First-principles data

- a-InGaZnO (In:Ga:Zn = 2:1:3), O atom (bonded to 2 In, 1 Ga and 1 Zn; to 2 In, 1 Ga and 2 Zn without the defect; 3.17 Å from the defect) at interstitial H (charge -1; as a hydroxyl; nearest metals Zn at 2.5 Å, Ga at 2.7 Å, Zn at 2.7 Å, In at 2.9 Å and In at 2.9 Å): r²SCAN (remark: such values missed their lab check; a learned potential made the glass; it may ionize in a larger cell; metals trap two of the electrons, and in HSE06 such forms are almost never as stable as charge +1; includes a lasting rearrangement of the glass) C_Q (e²qQ/h) of ¹⁷O -1.18 MHz, asymmetry ηQ of the quadrupole coupling tensor 0.59
- amorphous In-Ga mixed oxide with a molar In-to-Ga ratio of 3:1, O atom (bonded to 4 In; 3.93 Å from the defect) at interstitial H (charge +1; as a hydroxyl; nearest metals Ga at 2.4 Å, In at 2.6 Å, In at 2.7 Å, In at 2.9 Å and In at 3.1 Å): r²SCAN (remark: such values missed their lab check; a learned potential made the glass) C_Q (e²qQ/h) of ¹⁷O 2.96 MHz, asymmetry ηQ of the quadrupole coupling tensor 0.33
- diamond-cubic Ge (Fd-3m), As on Ge's site next to Bi on Ge's site, net spin 1 μB at charge +1 and 0 μB at charge 0: HSE (remark: one charge is never the lowest (negative U); it has rearranged away from the named sites) total mass-weighted distortion ΔQ (+1/0) 10.25 amu^½ Å, maximum atomic displacement between charge states +1 and 0 0.91 Å
- a-InGaZnO (In:Ga:Zn = 2:1:2), O atom (neighbours Ga at 1.81 Å (which has 4 O), Zn at 2.00 Å (4 O), In at 2.11 Å (5 O)), defect-free, melt-quenched sample 6: r²SCAN (remark: not checked against measurements; a learned potential made the glass) initial-state O 1s binding energy relative to the average for oxygen in the defect-free film -0.39 eV